Calculated properties

ordered Hf0.5Zr0.5O2 (Pc, monoclinic), C-N pair (CO–NO), polar o-phase, Hf and Zr on alternate (001) planes, charge state +3, O_4c and O_3c sites, point group C1 by r²SCAN (remark: the structure may be metastable in r2SCAN) → bond length C-N (at the defect) 1.302 Å, net spin moment 0 μB
AlN (aluminum nitride), C-Ca pair (CN–CaAl), C1 geometry, q = +4 by r²SCAN → bond length C-N (at the defect) 1.170 Å, net spin moment 0 μB